Calculations on the interface between crystalline Nb3Re and amorphous HfO2, interfacial oxygen 4.5 nm⁻² with r²SCAN (remark: a learned potential made the glass) yield a metal work function after separation from the dielectric of 5.178 eV and an unrelaxed W_ad of 3.651 J m⁻².